DFT results

| crystal | case | functional | initial-state Te-N bond length for the ligand that is lost [Å] | total Mayer-Wiberg bond order to the leaving ligand | compliance-based force constant of the bond that breaks [N/m] | Bader charge of the leaving ligand in the reactant [e] | electronic dissociation energy to unrelaxed fragments [kJ/mol] |
|---|---|---|---|---|---|---|---|
| gas-phase reaction TeH(NMe2) → TeH + NMe2 | - | PBE0-D3(BJ) | 2.016 | 0.92 | 251 | -0.41 | 197 |
| gas-phase reaction TeMe(NCO) → TeMe + NCO | - | PBE0-D3(BJ) | 2.013 | 0.78 | 251 | -0.60 | 286 |
| gas-phase reaction TeCl(hmds) → TeCl + hmds | hmds: bis(trimethylsilyl)amido | PBE0-D3(BJ) | 1.989 | 0.99 | 315 | -0.39 | 297 |
| gas-phase reaction TeMe(hmds) → TeMe + hmds | hmds: bis(trimethylsilyl)amido | PBE0-D3(BJ) | 2.042 | 0.89 | 265 | -0.45 | 280 |